mBEEF run on Hf₃TiIr₄ (space group Imm2, orthorhombic), -1.5% (100) biaxial strain finished: theoretical band gap = 0.00 eV
PBEsol run on Sn₅Ge₂Si₃ (space group R3m, rhombohedral), under 3 GPa pressure (remark: without LO-TO splitting) finished: highest optical phonon frequency at Γ = 385 cm-1
HSE06 run on Sr₂Cu₂PAs (space group P6̄m2, hexagonal) finished: formation energy from the elements = -0.94 eV atom⁻¹
HSE06 run on stannite Cu2CdGeSe4 (space group I-42m), -1.2% biaxial strain in the (001) plane finished: theoretical minimum direct band gap = 0.979 eV, total energy per atom referenced to zero strain = 1.672 meV atom⁻¹, mean biaxial stress (tension positive) = -0.924 GPa; vs experimental value: unstrained Cu2CdGeSe4 (α, stannite type, I-42m): band gap = 1.29 eV
PET-OMat-S (machine-learned potential) run on RbSrBi (space group P4/nmm) (remark: without LO-TO splitting) finished: highest optical phonon frequency at Γ = 121 cm-1
PBEsol run on BeZnTe₂ (space group P3m1, trigonal) finished: minimum optical phonon frequency ω_min at the Γ point (imaginary modes negative) = 51.04 cm-1, average electronic part of the relative permittivity = 8.155, direction-averaged n(0) = 2.856
MACE-MPA-0 (machine-learned potential) run on Na7BiO6 (space group R3) (remark: without LO-TO splitting) finished: highest optical phonon frequency at Γ = 533 cm-1
PET-OMat-S (machine-learned potential) run on Al₄PNSb₂ (space group Amm2, orthorhombic) finished: formation energy from the elements = -0.24 eV atom⁻¹
HSE06 run on LaInS₂ (space group R3̄m, rhombohedral) finished: atomic volume = 29.1 Å3/atom
PBEsol run on MgHg₄SeTe₄ (space group Imm2, orthorhombic) finished: atomic volume = 32.9 Å3/atom
r²SCAN run on Sc₃AlC (space group P6₃/mmc, hexagonal) finished: atomic volume = 18.7 Å3/atom
PBEsol run on Y3ZnNiCuAl3 (space group P-6) finished: electronic density of states near the Fermi level (within about 0.2 eV) = 0.742 states/eV per atom, isotropic shear modulus μ (Hill approximation) = 41.64 GPa, E_VRH = 108.1 GPa, C11 = 139.2 GPa, C12 = 49.53 GPa, C13 = 79.32 GPa
HSE06 run on indium oxide (space group C2/m, monoclinic), using the Y₂O₃ cell parameters finished: theoretical minimum direct band gap = 1.548 eV; vs experimental value: unstrained In2O3 (cubic, Ia-3): band gap = 2.8 eV (direct)
HSE06 run on Ba₄PCl₅ (space group Immm, orthorhombic) (remark: doubtful: it includes the strain energy of another functional's geometry) finished: formation energy from the elements = -2.39 eV atom⁻¹
EAM (force field) run on MoAl3 (space group P63/mmc) (remark: doubtful: the cell is unstable against strain in DFT) finished: C44 = 13.20 GPa, ν_H = 0.346, longitudinal wave speed c_L in a polycrystal = 4.792 km s⁻¹, transverse acoustic velocity v_T in polycrystalline form = 2.326 km s⁻¹, θ_D from elastic constants = 301.2 K
PET-MAD-S 1.6+D3(BJ) (machine-learned potential) run on LiCa₂NTe (space group P4/mmm, tetragonal) finished: atomic volume = 19.8 Å3/atom